Calculated properties

formula & space group & system & method & remark & result \\
\hline
BeZnTe$_2$ & Cm, monoclinic & Al at the Zn position (site 2 of 2), 1 out of 8 & HSE & doubtful: it includes the strain energy of another functional's geometry & ΔE$_{sub}$ 1.9 eV \\
Tl2CdTiO4 & I-4 & - & r²SCAN & - & cell volume per atom 18 Å^3/atom \\
Sr$_3$Al$_2$Ge$_2$(010) & Immm, orthorhombic & 9.6 Å thick & r²SCAN & - & surface energy per unit area 0.9 J m⁻² \\
MnSnS$_4$ & P2/m, monoclinic & 2D sheet, 1 ML & rVV10+SOC & doubtful: the gap is so narrow that the bands may be crossed or inverted & computed electronic band gap 0.0 eV \\
Y$_2$TeS & P6$_3$/mmc, hexagonal & - & GGA-PBEsol & - & E$_{form}$ -1.8 eV per atom \\
orthorhombic gersdorffite (NiAsS) & - & (100) slab, 8.4 Å thick & GGA-PBEsol & - & surface energy per unit area 0.6 J m⁻² \\
Zn2SnSe4 & P-42m & neutral Sn interstitial, 28-atom cell, from the pure elements & GGA-PBEsol & - & formation energy E$_f$ 1.8 eV \\
CrMoCN & P-3m1 & (11-20) surface, 4.1 Å film & r²SCAN & - & surface energy per unit area 3.1 J m⁻² \\
SrMg2In6 & Immm & neutral In vacancy (5-fold site), 36-atom cell & r2SCAN+D3(BJ) & doubtful: a label or description may not fit the structure that was computed & density of states N(E) averaged over approximately E$_F$ ± 0.4 eV 0.356 states/eV per atom \\
FePtCu & Imm2, orthorhombic & - & PET-OMat-S (machine-learned potential) & - & E$_{form}$ -0.1 eV per atom \\
Ca$_6$In$_2$O & Fm$\bar{3}$m, cubic & N at the O position, 1 out of 4 & r²SCAN & - & ΔE$_{sub}$ 3.3 eV \\
Ca$_2$Mg$_2$SiGe & Imma, orthorhombic & - & HSE & - & cell volume per atom 24 Å^3/atom \\
HfZr$_2$S$_6$ & R$\bar{3}$, rhombohedral & Sn at the Hf position, 1 out of 4 & DSH & - & computed largest gap near E$_F$ 1.713 eV; computed gap between the highest occupied and lowest unoccupied levels 1.713 eV \\
AlGaSi2O6 & P31m & - & HSE & - & cell volume per atom 11 Å^3/atom \\
LiLaSn$_2$(100) & Cmcm, orthorhombic & 11.3 Å thick & r2SCAN+SOC & - & density of states N(E) averaged over approximately E$_F$ ± 0.2 eV 0.401 states/eV per atom \\
double perovskite Sr$_2$CeIrO$_6$ & - & neutral Ce-site vacancy, supercell of 40 atoms & GGA-PBEsol & doubtful: differences from other cells or methods may come from unequal k-meshes, smearings or other settings & largest local magnetic moment (spin contribution) 0.714 μB \\
ZrTe & P-6m2 & Hf substituting for Zr, 1 in 18 & GGA-PBEsol & - & ΔE$_{sub}$ 0.5 eV \\
Cu2ZnSiSe2Te2 & C2 & B substituting for Si, 1 in 4 & r2SCAN+SOC & doubtful: it includes the strain energy of another functional's geometry & ΔE$_{sub}$ 1.1 eV \\
NiCuAl(110) & I4mm, tetragonal & 6.2 Å thick & DFT-LDA & - & density of states N(E) averaged over approximately E$_F$ ± 0.2 eV 0.427 states/eV per atom \\
Zr$_3$RhNi$_2$Ga$_3$(10$\bar{1}$0) & P$\bar{6}$2m, hexagonal & 12.0 Å thick & GGA-PBEsol & - & vacuum work function 4.0 eV \\
Sn2GeTe4 & P-1 & Sb substituting for Sn, 1 in 10 & HSE & - & density of states N(E) averaged over approximately E$_F$ ± 0.4 eV 0.311 states/eV per atom \\
Ba4Sr3MgSi4 & Pm & - & r²SCAN & - & mean interatomic distance between strontium and its 4 nearest neighbouring atoms 3.210 Å; mean interatomic distance between magnesium and its 4 nearest neighbouring atoms 3.046 Å \\
LuTaO$_4$(001) & C2/m, monoclinic & 13.4 Å thick & GGA-PBEsol & - & electron affinity 4.1 eV \\
Rh4Ni3PtGe4 & P-43m & - & HSE & - & E$_{form}$ -0.5 eV per atom \\